RPA on r2SCAN's orbitals run on an extra Ag atom in fluorosilicate glass (SiOF) with 7% F, charge +1, mean over cells (remark: not checked against measurements; the glass is a bond-switching model; from 1 of 3 cells) finished: change from r2SCAN in the barrier to migrate 10 Å from its lowest site = -0.05 eV